r2SCAN and r2SCAN+rVV10 run on SrGa2Se2S2 in Cccm finished: highest polar LO phonon frequency = 373 1/cm
r2SCAN meta-GGA run on ordered Mg0.5Hg0.5S in Pmc2_1, at 300 K finished: a-axis lattice thermal conductivity = 2.8 W/m·K, b-direction phonon thermal conductivity kph = 0.92 W/m·K, phonon thermal conductivity parallel to c = 1.3 W/m·K
r2SCAN meta-GGA run on PtSnO4 in I4_1md finished: ordinary refractive index = 2.507, n (E ∥ c) = 2.627
r2SCAN+rVV10 run on RbNaThBr6 in P-31c (remark: has imaginary modes; without LO-TO splitting) finished: highest-frequency Γ mode without LO–TO splitting = 213 1/cm
r2SCAN+U and HSE06 run on CrSnGeO6 in P4_2nm finished: clamped-ion dielectric permittivity ε(∞) = 5.27, ε_ionic = 19.0, refractive index n = 2.30, birefringence Δn = 0.047, reflectivity below the band gap = 0.155, electronic dipole polarizability = 12.9 Å³ per formula unit
r2SCAN meta-GGA run on MgIn2GeN4 in I-42m finished: maximum longitudinal piezoelectric coefficient e33* = 0.71 C/m², highest longitudinal piezoelectric charge constant d = 3.5 pC/N, maximum shear piezoelectric response d_shear = 7.4 pC/N, magnitude of the hydrostatic piezoelectric strain constant = 0.0 pC/N, maximum longitudinal piezoelectric voltage coefficient = 35.3 mV m/N, maximum k_t² = 1.8 %
r2SCAN+rVV10 run on As2SeS2 in P2_1/c, at 300 K finished: phonon thermal conductivity = 1.5 W/m·K, isotopically pure lattice thermal conductivity = 1.5 W/m·K, polycrystalline lattice thermal conductivity (100 nm grain size) = 1.1 W/m·K, lattice thermal diffusivity = 0.93 mm²/s, volumetric heat capacity at constant volume = 1.58 MJ/(m³ K), mode-heat-capacity-weighted average anharmonic linewidth as a percentage of frequency = 1.7
HSE06 hybrid DFT run on HgBeTe2 in Pna2_1 finished: clamped-ion dielectric permittivity ε(∞) = 8.60, refractive index n = 2.93, birefringence Δn = 0.114, reflectivity below the band gap = 0.241, electronic dipole polarizability = 19.0 Å³ per formula unit
r2SCAN + SOC run on CdS in P6_3mc finished: intrinsic Seebeck coefficient at 900 K with DOS scattering = -872 μV K⁻¹
r2SCAN meta-GGA run on AgScP2O7 in C2 finished: elastic tensor component C46 = 18.3 GPa
r2SCAN meta-GGA run on Cd5(BO3)3F in Cm finished: highest thickness-shear piezoelectric coupling K² = 10.2 %, thin-film piezo coefficient e31f (max.) = 1.16 C/m², largest energy harvesting figure of merit e31,f²/ε = 12.8 GPa
r2SCAN meta-GGA run on Ag2PO3F in C2/c finished: vibrational frequency with the highest IR intensity = 1081 1/cm, integrated molar absorption coefficient of the strongest IR band = 644 km/mol, sum of IR intensities = 3159 km/mol, highest polar LO phonon frequency = 1148 1/cm